Q: What does transition-state theory on r²SCAN+rVV10 give for the reaction [CH3O3S]* + Ru(tmm)(CO)3 → [CH3O3S]Ru(tmm)(CO)2* + CO (Ru(tmm)(CO)3 = tricarbonyl(trimethylenemethane)ruthenium) at a full inhibitor layer of methanesulfonic acid (bound by MeSO3H + OH* → CH3SO3* + H2O; 3.4 per nm²), less one molecule per cell, on amorphous SiO2 with 4.1 OH per nm² (1.45 nm² cell, gas at 10 Pa) (remark: not checked against measurements; an unconfirmed saddle; one patch of a glass that a learned potential made; the slab has a lower form; with estimated vibrations)?
A: The log10 of the net rate per site in s⁻¹ at 150 °C, ignoring competing reactions is -17.0, the log10 of the net rate per site in s⁻¹ at 250 °C, ignoring competing reactions is -14.1 and the log10 of the net rate per site in s⁻¹ at 350 °C, ignoring competing reactions is -12.1.